crystal & symmetry & system & method & remark & result \\
\hline
YCoC2 & Amm2 & r2SCAN structure, axes a < b < c & HSE06 + Boltzmann transport with a constant relaxation time & the same calculation in r2SCAN missed its lab check on Hall coefficients for a constant mean free path; the mean Hall coefficient's sign depends on the scattering that is assumed & ordinary weak-field Hall coefficient at 295 K (negative if electron-like) (field along a) 10.8 ×10⁻¹⁰ m³/C; ordinary weak-field Hall coefficient at 295 K (negative if electron-like) (field along b) 3.82 ×10⁻¹⁰ m³/C; ordinary weak-field Hall coefficient at 295 K (negative if electron-like) (field along c) -19.2 ×10⁻¹⁰ m³/C; ordinary weak-field Hall coefficient at 295 K (negative if electron-like) (averaged over directions) -1.53 ×10⁻¹⁰ m³/C \\
otherwise H-terminated Si$_{0.25}$Ge$_{0.75}$(001)-(2×1) & - & band of the umbrella of SiH3 bonded to Si (2 modes per cell) at the reacting site after the step Si2H6(g) → SiH3* + SiH3* (at the two atoms of one dimer (bare Si and bare Si)), lateral cell size 2.5 nm² & GGA-PBEsol & not checked against measurements; the product may have lower forms; rough, from few k-points & infrared intensity (per cell, summed over both in-plane directions) 290 km/mol \\
surface dissociation step CH$_3$NH* + * → CH$_2$NH* + H* on Co/Si-terminated CoSi$_2$(110) & - & - & RPBE//rev-vdW-DF2 & not checked against measurements & reaction energy (each species adsorbed separately) 0.47 eV \\
cubic rocksalt (B1) GaN with calcium and tantalum substituting 4.17% and 2.08% of the cations, respectively & - & zero external stress, random alloy modelled by one Ga$_{45}$Ca$_2$TaN$_{48}$ SQS & r2SCAN+rVV10 & not checked against measurements & lattice constant a 4.247 Å \\
clean Co(0001) & - & ordered monolayer of the phosphonic acid C11H23O3P (R-PO(OH)2 → RPO3H* + ½ H2, R = undec-10-enyl) & rev-vdW-DF2 & this kind of calculation missed its lab check & packing density with the lowest energy per molecule (out of 3.17, 3.81 and 4.76) 4.76 molecules/nm² \\
Ru_i in amorphous Ti$_{35}$Al$_{15}$N$_{50}$ & - & relaxed from the largest voids, site-averaged & PBEsol on r2SCAN geometries & not checked against measurements; a learned potential made the glass & solution energy (against bulk Ru) 1.12 eV \\
the reaction Ta(NH2)F* → Ta(NH2)* + F* on N-terminated ε-TaN(10-11) & - & - & rev-vdW-DF2 & - & Ta-F distance in the transition state (breaking bond) 3.01 Å; magnitude of the transition state's imaginary frequency (rigid slab) 114 cm-1; net Bader charge on the adsorbate in the transition state -0.57 e; zero-point correction to the forward barrier -0.02 eV \\
CH$_3$N(CH$_2$)CH$_2$* dissociation to CH$_3$N(CH)CH$_2$* + H* at the (111) surface of nickel & - & - & harmonic transition-state theory on rev-vdW-DF2 & this method missed its lab check on barriers & log10 of the forward rate constant in s⁻¹ (200 °C) 8.7; log10 of the forward rate constant in s⁻¹ (300 °C) 9.5; log10 of the forward rate constant in s⁻¹ (400 °C) 10.1; log10 of the backward rate constant in s⁻¹ (300 °C, per site at unit coverages) 7.6 \\
amorphous In-Ga-Zn-O (In:Ga:Zn = 1:1:4) & - & O atom (bonded to 2 In, 1 Ga and 1 Zn; to 1 In, 2 Ga and 1 Zn without the defect; 1.42 Å from the defect) at an O vacancy (charge +2; the missing O was bonded to 2 In, 1 Ga and 1 Zn; nearest metals In at 1.9 Å, Zn at 2.0 Å, Ga at 2.4 Å, In at 2.6 Å and Zn at 3.2 Å) & r²SCAN & such values missed their lab check; a learned potential made the glass; the sign means little, as η is near 1 & quadrupole coupling C_Q of ¹⁷O -2.12 MHz; field-gradient asymmetry η 0.97 \\
one Cl2 molecule on free-standing monolayer h-BN with a ten-atom hole (two fused rings) whose 8 rim atoms each carry one H & - & the relaxed defect's two sides differ, and one is called the upper, in its physisorption well on the upper side & r2SCAN+rVV10 & the molecule can also react with the sheet & Cl-Cl bond length in the molecule 2.026 Å; largest displacement of an atom of the sheet 0.24 Å; net spin moment 0.00 μB \\
RuF4 on the (0001) surface of ruthenium & - & - & r2SCAN+rVV10//rev-vdW-DF2 & the same calculation in rev-vdW-DF2 missed its lab check; some starts fell apart, so it may be short-lived & adsorption energy (negative if bound) -4.28 eV; formation energy (against Ru(s), HF(g) and H2(g)) -0.71 eV \\
gas-phase reaction SiCl(CH3)3 + Si(O)(OSiH3)2 → Si(CH3)3(OSiCl(OSiH3)2) & - & second reactant: a molecular model of a silanone, which is an Si=O; surface modeled: silica & ωB97X-D3(BJ) & - & Si-Cl distance (reacting bond in the first reactant) 2.08 Å; Si-Cl Mayer bond order (reacting bond in the first reactant) 1.09; Hirshfeld charge on the Si in the first reactant 0.39 e \\